DFT results

We ran SevenNet-0 (machine-learned potential) on HfO4Sn (I4_1md) and found that its cell volume per atom is 13 Å^3/atom.
When Al4As7Ga3 (R3m) is calculated with GGA-PBE, the CBM effective mass is 0.06 m_0.